First-principles data

crystal	system	functional	remark	result
gaseous SnMeI2⁻	singlet, anion of: diiodo(methyl)tin	ωB97X-D3(BJ)	-	zero-point vibrational energy (ZPVE) 0.996 eV; lowest harmonic frequency 50 cm⁻¹; highest normal-mode frequency (harmonic) 3155 cm⁻¹
gaseous PH2(SMe)	name: (methanethiolato)phosphine	ωB97X-D3(BJ)	-	zero-point vibrational energy (ZPVE) 1.568 eV; lowest harmonic frequency 178 cm⁻¹; highest normal-mode frequency (harmonic) 3165 cm⁻¹
gaseous FeCl2(CO)	name: carbonyldichloroiron	ωB97X-D3(BJ)	-	zero-point vibrational energy (ZPVE) 0.251 eV; lowest harmonic frequency 45 cm⁻¹; highest normal-mode frequency (harmonic) 2290 cm⁻¹
gaseous CrOCl4⁻	doublet, anion of: tetrachlorooxochromium	ωB97X-D3(BJ)	-	zero-point vibrational energy (ZPVE) 0.251 eV; lowest harmonic frequency 46 cm⁻¹; highest normal-mode frequency (harmonic) 1186 cm⁻¹
gaseous W(CO)4(NH3)⁻	doublet, anion of: amminetetracarbonyltungsten	ωB97X-D3(BJ)	-	zero-point vibrational energy (ZPVE) 1.904 eV
gaseous SiCl(SH)	name: chloro(sulfanyl)silicon	ωB97X-D3(BJ)	-	zero-point vibrational energy (ZPVE) 0.320 eV
gaseous Li(OAc)⁻	doublet, anion of: (acetato)lithium	ωB97X-D3(BJ)	more diffuse functions might bind the anion more	zero-point vibrational energy (ZPVE) 1.403 eV; lowest harmonic frequency 58 cm⁻¹; highest normal-mode frequency (harmonic) 3169 cm⁻¹
gaseous Mo(SiH3)F5⁺	doublet, rearranged, cation of: pentafluoro(silyl)molybdenum	ωB97X-D3(BJ)	-	zero-point vibrational energy (ZPVE) 1.045 eV
gaseous Si(CH2SiMe3)(OMe)3	name: trimethoxy(trimethylsilylmethyl)silane	ωB97X-D3(BJ)	-	zero-point vibrational energy (ZPVE) 7.325 eV
gaseous SiHBr2I⁺	doublet, cation of: dibromoiodosilane	ωB97X-D3(BJ)	-	zero-point vibrational energy (ZPVE) 0.333 eV; lowest harmonic frequency 85 cm⁻¹; highest normal-mode frequency (harmonic) 2359 cm⁻¹
gaseous SiCl2(OH2)	name: aquadichlorosilicon	ωB97X-D3(BJ)	-	zero-point vibrational energy (ZPVE) 0.769 eV; lowest harmonic frequency 113 cm⁻¹; highest normal-mode frequency (harmonic) 3823 cm⁻¹
gaseous Ni(CO)3(NMe3)	name: tricarbonyl(trimethylamine)nickel	ωB97X-D3(BJ)	-	zero-point vibrational energy (ZPVE) 4.019 eV